Calculated properties

MgRhIn (P42/mmc), (112) facet / r2SCAN meta-GGA / surface energy: 1.2 J/m2
antifluorite magnesium stannide (Fm-3m) / r2SCANh / theoretical smallest valence-to-conduction band separation at the same k-point: 2.41 eV / volumetric mass density: 3.62 g/cm^3 / E_hull (compound itself excluded from the hull): -69 meV/atom [measured: smallest direct gap = 1.2 eV, density = 3.59 g/cm³ (300 K, X-ray)]
MnFe2Rh (F-43m) / r2SCAN meta-GGA / E_form: -0.1 eV per atom
ZnBe3O4 (I-42m), temperature: 300, grain: 20 / Boltzmann equation in r2SCAN / BTE-calculated mean phonon thermal conductivity κ_ph at 300 K using the r²SCAN functional: 39.44 W m⁻¹ K⁻¹ / κ_lat along the lowest-conductivity axis (T = 300 K, BTE, r²SCAN): 38.77 W m⁻¹ K⁻¹ / anisotropy factor κ_lat(max)/κ_lat(min) at T = 300 K from the BTE with the r2SCAN meta-GGA: 1.05 / mean phonon Γ/ω at 300 K (r2SCAN BTE): 0.56 % / wave-like tunneling fraction of the lattice thermal conductivity at 300 K from the Boltzmann transport equation with r2SCAN: 0.78 % / average lattice thermal conductivity at 300 K for a grain size of 20 nm (r2SCAN): 10.8 W m⁻¹ K⁻¹